Calculated properties

Compound, Symmetry, Functional, K0 [GPa]
RuNb3O8, "R-3, #148", SevenNet-0 (machine-learned potential), 223